Simulation summary

crystal  case  functional  remark  result
Ge(100)-2×1 with the dangling bond of every dimer atom saturated by one H  etch step (*Ge)2(*GeH)Ge• + CH3F(g) → (*Ge)2(*GeH)GeF + CH3(g) (the dangling bond taking F from CH3F), A_cell = 1.28 nm²  transition-state theory on HSE06-D3(BJ)//r2SCAN+rVV10 with a ωB97M-V cluster correction  r2SCAN+rVV10 missed its lab check on barriers; semilocal DFT tends to lower or remove radicals' barriers  log10 of the rate of crossing the barrier in s⁻¹ (from the gas at 1 Torr, per free site, 25 °C) -16.1; log10 of the rate of crossing the barrier in s⁻¹ (from the gas at 1 Torr, per free site, 250 °C) -7.3; log10 of the rate of crossing the barrier in s⁻¹ (from the gas at 1 Torr, per free site, 600 °C) -2.4; log10 of the rate constant of crossing the barrier in s⁻¹ (from the adsorbed state, 25 °C) -9.9; log10 of the rate constant of crossing the barrier in s⁻¹ (from the adsorbed state, 250 °C) -0.1
α-cristobalite SiO₂(101) with 4.9 Q3 silanols (single Si-OH) per nm²  reaction O-Ni(C5H5)* + NH3 → O-Ni(NH2)* + CpH (co-reactant's ligand exchange; following O-H* + NiCp2 → O-Ni(C5H5)* + CpH; the grafted Ni is bonded to one O of the surface), in-plane supercell area 1.63 nm²  transition-state theory on ωB97M-V//r2SCAN+rVV10  r2SCAN+rVV10 missed its lab check on barriers; the products lie above the transition state  log10 of the rate of crossing the barrier in s⁻¹ (from the gas at 1 Torr, per free site, 200 °C) -10.7; log10 of the rate of crossing the barrier in s⁻¹ (from the gas at 1 Torr, per free site, 300 °C) -8.5; log10 of the rate of crossing the barrier in s⁻¹ (from the gas at 1 Torr, per free site, 400 °C) -6.9; log10 of the rate constant of crossing the barrier in s⁻¹ (from the adsorbed state, 100 °C) -16.1; log10 of the rate constant of crossing the barrier in s⁻¹ (from the adsorbed state, 200 °C) -10.0; log10 of the rate constant of crossing the barrier in s⁻¹ (from the adsorbed state, 300 °C) -6.1